La6BiAs3P2 (C2/m) / HSE / theoretical band gap with SOC 0.00 eV
Ca2ZnSbAs (P21/m) / r2SCAN+rVV10 / shear modulus μ 16.3 GPa / modulus of elasticity in tension 42.7 GPa / Poisson ratio (ν) 0.31 / density ρ 4.17 g cm⁻³ / bulk modulus B 33.9 GPa / universal anisotropy index (5G_V/GR + KV/KR − 6) 6.5
calcium lanthanum selenide (CaLa5Se8) (I-4) / r2SCAN+rVV10 / average atomic basin volume of calcium from Bader analysis 14.1 Å³ / average atomic basin volume of lanthanum from Bader analysis 21.5 Å³ / average atomic basin volume of selenium from Bader analysis 30.9 Å³
CaBiCrO5 (P21/c) / r2SCAN+U / average atomic basin volume of calcium from Bader analysis 12.4 Å³ / average atomic basin volume of bismuth from Bader analysis 21.3 Å³ / average atomic basin volume of chromium from Bader analysis 7.8 Å³ / average atomic basin volume of oxygen from Bader analysis 17.1 Å³
Ca2MgAsN (P4/mmm) / r²SCAN / occupation n_4s per As atom 1.8 / EF-referenced center of mass of the occupied As 4s partial DOS -10.09 eV / occupation n_4p per As atom 4.9 / EF-referenced center of mass of the occupied As 4p partial DOS -1.97 eV / occupation n_2p per N atom 5.0 / EF-referenced center of mass of the occupied N 2p partial DOS -2.45 eV
barium copper germanide (BaCuGe2) (R-3m) / r²SCAN / absolute value of the nuclear quadrupole coupling constant of copper 8.48 MHz / maximum copper nuclear quadrupole resonance (NQR) frequency 4.24 MHz / EFG tensor eigenvalue Vzz for Ge -0.31 ×10²¹ V/m² / asymmetry parameter of the electric field gradient at Ge 0.00 / absolute value of the nuclear quadrupole coupling constant of germanium 1.45 MHz / maximum germanium nuclear quadrupole resonance (NQR) frequency 0.241 MHz
Ba-Pd-In compound Ba3PdIn2 (C2/c) / r²SCAN / absolute value of the nuclear quadrupole coupling constant of indium 177 MHz / maximum indium nuclear quadrupole resonance (NQR) frequency 29.3 MHz
Nb-Co-Ir compound Nb2Co3Ir3 (Amm2) / r²SCAN / theoretical bandgap energy 0.00 eV
NH4CdCl3-type rubidium lead iodide / r2SCAN+rVV10 / B/G 2.19 / longitudinal elastic wave velocity (vl) 2.26 km s⁻¹ / transverse sound velocity 1.20 km s⁻¹ / average elastic wave velocity vm 1.34 km s⁻¹ / Debye temperature 115 K / κ_min 0.21 W/m·K
Tl3Ce3GeS8 (R-3m) / r2SCAN+rVV10 / NN Ge–S separation 2.72 angstrom / NN Ce–S separation 2.75 angstrom / NN Tl–S separation 3.18 angstrom
calcium cobalt hydride (Ca2CoH5) (I4mm) / r²SCAN / absolute value of the nuclear quadrupole coupling constant of cobalt 94.2 MHz / maximum cobalt nuclear quadrupole resonance (NQR) frequency 20.2 MHz
C30H18N6O4S12 (P-1) / r2SCAN+rVV10 / average Bader charge of C 0.21 e / average Bader charge of H 0.21 e / average Bader charge of O -1.22 e / average Bader charge of N -1.33 e / average Bader charge of S 0.22 e